{"compound": "RbSc2Cl2F5", "space_group": "I4/mmm", "system": "temperature: 200", "method": "Boltzmann equation in PET-MAD, on a structure that the potential relaxed and DFT didn't", "Λ at κ_cum/κL = 0.5 (MLP-based phonon BTE, 200 K) [nm]": 7.4}